Within LDA, Sc3CoMn2 [#123] is found to have a N(E) within ~0.2 eV of E_F of 1.208 states/eV per atom, a near-E_F spin polarization of -58.45 %, a max. atomic spin moment m_s of 2.061 μ_B, a MAE (positive for easy axis) of 0.040 meV/atom, a magneto-crystalline anisotropy energy (MAE) per volume (positive values favour an easy axis) of 0.415 MJ/m³ and a μ_orb of the most magnetic element of 0.039 μ_B. Within LDA, RuCoCuAl [P4mm] (+1.5% shear strain between [001] and [110]) is found to have a N(E) within ~0.2 eV of E_F of 1.241 states/eV per atom, a Fermi-surface average of v_F of 2.504 10⁵ m/s, a near-E_F spin polarization of -35.55 % and a max. atomic spin moment m_s of 1.008 μ_B.